crystal; symmetry; case; theory; remark; isotropic hyperfine interaction with the ²⁹Si nucleus [MHz]; ²⁹Si dipolar hyperfine coupling T (A∥ = a_iso + 2T) [MHz]
4H-carborundum; -; pair made of O in an interstitial position and a C self-interstitial, 4H polytype, charge +1, spin 1/2, about Cs symmetry, nucleus: Si with 4 C at 1.86 to 1.88 Å, 2.76 Å from the atom with the most spin, mean of 2 alike; DFT-HSE06; the isotropic part lacks core polarization; -92.9; -6.39
diamond cubic Si; Fd-3m; interstitial Nb, charge +2, spin 3/2, about Td symmetry, nucleus: Si with 4 Si at 2.34 to 2.36 Å, 4.83 Å from the atom with the most spin, mean of 4 alike; r²SCAN on HSE06 geometries; "sensitive to the k-mesh; rough, as it's sensitive to the k-mesh; the isotropic part lacks core polarization"; -8.74; -1.41
β-trisilicon tetranitride; -; missing Si atom, charge -1, spin 1/2, about C1 symmetry, nucleus: Si with 4 N at 1.69 to 1.74 Å, 1.69 Å from the atom with the most spin; DFT-HSE06; the isotropic part lacks core polarization; 24.6; -2.57